First-principles data

r2SCAN predicts that orthorhombic Ti2RhGa (Cmmm, no. 65) has a calculated band gap of 0.00 eV.
HSE06 gives monoclinic C17H16O4S2 (C2/c, no. 15) a calculated band gap of 3.62 eV.
HSE06 predicts that triclinic C13H15NO5 (P-1, no. 2) has a calculated band gap of 3.41 eV.
r2SCAN+rVV10 predicts that monoclinic C6H12Cl2CuN4O4 (P21/c, no. 14) has a calculated band gap of 1.47 eV.
r2SCAN predicts that tetragonal Sr2LaPd4Sn3 (P-4m2, no. 115) has a calculated band gap of 0.00 eV.
HSE06 gives monoclinic LaCm2N3 (C2/m, no. 12) a calculated band gap of 0.00 eV.
HSE06 predicts that orthorhombic Y3UO7 (Cmcm, no. 63) has a calculated band gap of 3.53 eV.
r2SCAN predicts that orthorhombic Mn4SiAsP2 (Pmm2, no. 25) has a calculated band gap of 0.00 eV.